Q: What does PBE0-D3(BJ)//ωB97X-D3(BJ) give for the pre-reaction complex of the gas-phase ligand exchange SiH(CH3)3 + AlCl3 → SiHCl(CH3)2 + Al(CH3)Cl2 (spin-zero state) (remark: not checked against measurements)?
A: The 298 K enthalpy referenced to the isolated reactants is -65.0 kJ mol⁻¹.

Q: What does r²SCAN+rVV10 give for the reaction O-H* + HfCl4 → O-HfCl3* + HCl (first ligand exchange) on hydroxylated h-La2O3(0001) with 10.0 OH/nm² (surface supercell of 1.20 nm²) (remark: this method missed its lab check on barriers; a higher saddle may lie on the way; a lower path may exist; other bonds change too; the saddle may be that of another motion)?
A: The activation barrier from the adsorbed state is 1.97 eV, the energy of the transition state above the separated reactants is -1.96 eV and the reverse barrier from an intermediate is 1.92 eV.

Task: estimate the HSE06-D3(BJ)//r²SCAN+rVV10 result for bis(ethylcyclopentadienyl)ruthenium adsorbed on a full inhibitor layer of butylphosphonic acid (bound by BuPO3H2 + OH* → PC4H10O3* + H2O; 5.4 per nm²) on amorphous Al2O3 with 7.2 OH per 100 Å² of surface (supercell area of 1.11 nm²) (remark: not checked against measurements; one patch of a glass that a learned potential made; the reference layer relaxed to a lower form; the slab has a lower form).
Answer: molecular adsorption energy, E(surface + molecule) − E(surface) − E(molecule) -0.74 eV

Task: estimate the HSE06 (partly with r²SCAN force constants) + T-matrix and Boltzmann transport result for Sb substituting for In (SbIn) in w-InN (q = +2, defect density 1×10²⁰ cm⁻³, without phonon-carrier scattering, orientational average) (remark: the same calculation in r2SCAN missed its lab check on dopants that give free carriers; the defect's scattering is probably a little low).
Answer: κL reduction at room temperature 35 % and added lattice thermal resistivity Δ(1/κL) at room temperature 4.0 m K/kW

Q: What does PBEsol + Boltzmann transport give for MnP-type PtSi(010) roughened by a half-monolayer strip of its own atoms between two straight steps (step-to-step spacing L ≈ 11.9 Å, 134 Å² periodic surface cell) (remark: the same calculation in r2SCAN missed its lab check on pure metals)?
A: The fraction of drift momentum lost in surface scattering, 1 - p (0 if specular) is 0.680, the surface-scattering contribution to the resistivity–thickness product per surface, thick-film limit, averaged over current directions is 20.37 μΩ cm nm, the single-surface contribution to Δρ·d in a thick film with [100] current parallel to the steps is 16.04 μΩ cm nm and the thick-film resistivity increase times thickness per surface for current along [001], perpendicular to the steps is 24.67 μΩ cm nm.

Task: estimate the transition-state theory on r²SCAN+rVV10 result for TaCl5 adsorbed on a full inhibitor layer of butanethiol (bound by BuSH → C4H9S* + ½ H2; 5.9 per nm²), less one molecule per cell, on bare (110) face of molybdenum (supercell area of 1.54 nm²) (remark: not checked against measurements; the adsorbed precursor is ionized, so this holds only at about one per cell; with estimated vibrations).
Answer: kB T² d ln k_des/dT for molecular desorption at 400 °C 0.62 eV, base-10 logarithm of the Arrhenius A factor for non-dissociative desorption in s⁻¹ at 400 °C 16.7, log10 of the rate coefficient for molecular desorption in s⁻¹ at 250 °C 10.7, log10 of the rate coefficient for molecular desorption in s⁻¹ at 400 °C 12.1 and log10 of the rate coefficient for molecular desorption in s⁻¹ at 550 °C 12.9

Task: estimate the r²SCAN+rVV10 result for a 3-atom Au cluster on Si(100)-(2×1), with one H on each dimer atom (lowest form found, including any reaction with the surface) (remark: it reacts with the surface, and a lower structure may well be missing).
Answer: minimum Au–Au distance within the cluster 2.69 Å, min. distance to a surface hydrogen atom 1.60 Å, Q_Bader of the cluster -1.29 e, net spin magnetisation of the cluster by Hirshfeld partitioning 0.5 μ_B and adhesion energy of the cluster to the support, without cluster relaxation energy (positive = attractive) 4.90 eV

Task: estimate the DFT-LDA result for layered hexagonal (held flat) Al0.67Sc0.33N with Zn on 6.25% of the cation sites and compensating vacancies on 2.08% of the N sites (stress-free, one quasi-random Al29Sc16Zn3N47 cell) (remark: not checked against measurements).
Answer: ΔE relative to wurtzite 35.0 meV per formula unit

Q: What does r²SCAN+rVV10 give for the reaction Al-O + NH3 → Al-NH2 + H-O of one molecule with one Al-O bond in amorphous HfAl2O5 (at one 1.82 Å bond picked as typical, with the attacked Al bonded to 5 O, and the leaving O to 3 Al at angles of 98° and 132° to the bond) (remark: not checked against measurements; a learned potential made the glass; other bonds change too; the search is unsure in glasses with a metal)?
A: The energy of the unreacted molecule adjacent to the bond vs. the isolated molecule and guest-free glass is 1.31 eV.

Task: estimate the LAK on r²SCAN geometries result for a Zn atom (bonded to 4 O; 3.12 Å from the defect) at an O vacancy (charge +2; the missing O was bonded to 1 Ga and 3 Zn; nearest metals Zn at 1.9 Å, Zn at 2.4 Å, Ga at 2.8 Å, Zn at 3.0 Å and Zn at 3.1 Å) in amorphous In-Ga-Zn-O (In:Ga:Zn = 1:3:6) (remark: such values missed their lab check; a learned potential made the glass).
Answer: electric quadrupole interaction constant C_Q(⁶⁷Zn) 25.3 MHz

Task: estimate the LAK on r²SCAN geometries result for a Ga atom (neighbours O at 1.82, 1.87, 1.90 and 1.93 Å; nearest metal Zn at 3.20 Å; 2.46 Å from the defect) at interstitial H (charge 0; as H on metal; nearest metals Zn at 1.8 Å, Ga at 2.5 Å, Ga at 2.9 Å, Ga at 3.0 Å and Ga at 3.1 Å) in amorphous In-Ga-Zn-O (In:Ga:Zn = 1:2:1) (remark: a learned potential made the glass; the isotropic part lacks core polarization; this form is never the stable one in HSE06).
Answer: Ga-69 isotropic HFCC -50.0 MHz, ⁶⁹Ga hyperfine tensor principal component with the smallest absolute value -49.4 MHz, principal value of A(⁶⁹Ga) with the second-largest magnitude -50.2 MHz and largest-magnitude principal value of the ⁶⁹Ga hyperfine tensor -50.5 MHz

Task: estimate the rev-vdW-DF2 result for cyclo[C(CCH)CCCHCH] adsorbed on Ir(211) (remark: this method missed its lab check).
Answer: formation energy referenced to gas-phase CH4 and H2 7.52 eV

Q: What does transition-state theory on rev-vdW-DF2//r²SCAN+rVV10 give for iodoethane adsorbed on amorphous SiO2 with 4.1 OH per nm² (1.45 nm² cell, gas at 10 Pa) (remark: not checked against measurements; one patch of a glass that a learned potential made; the slab has a lower form)?
A: The log10 θeq of the intact molecule at 250 °C, neglecting reactions is -6.1.

Task: estimate the r²SCAN with a full core hole result for an O atom (neighbours Ga at 1.95 Å (which has 3 O), Ga at 1.96 Å (5 O), In at 2.06 Å (4 O); 2.37 Å from the defect) at an O vacancy (charge 0; the missing O was bonded to 2 In, 1 Ga and 1 Zn; nearest metals Ga at 1.4 Å, In at 2.0 Å, Zn at 2.5 Å, In at 2.7 Å and Zn at 3.2 Å) in amorphous form of InGaZnO4 (broadened by 1 eV, energy scale aligned to the experimental peak of ZnO) (remark: not checked against measurements; a learned potential made the glass).
Answer: cross section at the 1st of 3 maxima in the O K-edge NEXAFS spectrum 0.87 Mb, O K-edge XAS intensity at the top of peak 2 of 3 (as a cross section) 0.93 Mb and O K-edge XAS peak height (absolute cross section, 3rd of 3 peaks) 0.52 Mb

Task: estimate the ωB97X-D3(BJ) result for gaseous InCl2(StBu)⁻ (doublet, anion of: (tert-butanethiolato)dichloroindium).
Answer: zero-point energy 3.428 eV

Q: What does ωB97M-V//ωB97X-D3(BJ) give for gaseous BH(tBu) (name: (tert-butyl)hydridoboron) (remark: not checked against measurements; a ground state's spin is unsure)?
A: The EA_ad is 0.29 eV.

Q: What does DFT (PBEsol) give for ScGe2 in Cmcm, no. 63 (remark: not checked against measurements)?
A: The ħ²ω_p² (Drude, E ∥ a) is 29.0 eV², the ħ²ω_p² (Drude, E ∥ b) is 21.5 eV² and the cc component of the squared intraband plasma frequency, (ħω_p,cc)² is 42.0 eV².

Task: estimate the r²SCAN+rVV10 result for B-substituted wurtzite AlN (12.5% cation-site substitution) (fully relaxed, single Al42B6N48 SQS, single domain).
Answer: electronic (clamped-ion) part of the piezoelectric coefficient e33 -0.47 C/m², internal-strain contribution to the piezoelectric constant e33 1.75 C/m² and clamped-ion C33 507 GPa

Task: estimate the optB88-vdW//rev-vdW-DF2 result for CH3C(CH3)N* dissociation to CH3C(CH2)N* + H* on the NiAl(110) surface exposing both Al and Ni (remark: not checked against measurements).
Answer: ΔE_rxn (species adsorbed separately) 0.39 eV

Q: What does scalar-relativistic LDA give for the Ti + Au system (two neutral atoms in free space) (lowest-energy state found, with respect to the isolated atoms) (remark: not checked against measurements)?
A: The interatomic potential energy U(r) at r = 1.3 Å is 36.18 eV, the interatomic potential energy U(r) at r = 1.4 Å is 21.87 eV, the interatomic potential energy U(r) at r = 1.5 Å is 12.66 eV, the interatomic potential energy U(r) at r = 1.6 Å is 6.664 eV, the interatomic potential energy U(r) at r = 1.8 Å is 0.274 eV and the interatomic potential energy U(r) at r = 2 Å is -2.442 eV.

Task: estimate the rev-vdW-DF2//r²SCAN+rVV10 result for the removal of one surface atom as Cu(g) on I-covered Cu(111) at a coverage of 4.6 I atoms/nm², starting from the clean surface (cell area 0.66 nm²) (remark: not checked against measurements; an upper bound).
Answer: removal energy at the easiest site found, with any ligands taken from the surface 4.09 eV

Task: estimate the CCSD(T)//ωB97X-D3(BJ) result for the gas-phase dissociative electron attachment e⁻ + SbH2(SMe) → SbH2 + SMe⁻ (remark: not checked against measurements).
Answer: Eth (thermochemical, 0 K) 0.53 eV

Task: estimate the ωB97M-V/SMD//B3LYP-D4 with 12 explicit outer waters and a learned potential's vibrations result for the aqueous conversion of [RuO2F2(H2O)2] (octahedral, triplet) to [RuOF2(OH)2(H2O)] (octahedral, singlet) (mass-balanced with liquid-phase water) (remark: not checked against measurements; unsure by about 10 kJ/mol).
Answer: change in standard Gibbs free energy at 25 °C 52.0 kJ mol⁻¹

Q: What does PBEsol (partly with r²SCAN force constants) + T-matrix and Boltzmann transport give for Hf substituting for Sn (HfSn) in rutile SnO2 in P4_2/mnm, no. 136 (defect charge q = 0, n_def = 1 × 10^20 cm^-3, orientation-averaged) (remark: the same calculation in r2SCAN missed its lab check)?
A: The κL reduction at room temperature is 17 % and the added lattice thermal resistivity Δ(1/κL) at room temperature is 5.5 m K/kW.